[transition-state theory on RPBE with r2SCAN+rVV10's prefactor] a single Ag adatom at a close-packed step of Pt(100) (remark: the same calculation in r2SCAN+rVV10 missed its lab check on barriers): single-path rate of terrace migration by hopping at 25 °C = 260000 s⁻¹, single-path rate of terrace migration by hopping at 100 °C = 6.6e+06 s⁻¹, single-path rate of terrace migration by hopping at 250 °C = 2.6e+08 s⁻¹, single-path rate of terrace migration by hopping at 400 °C = 2e+09 s⁻¹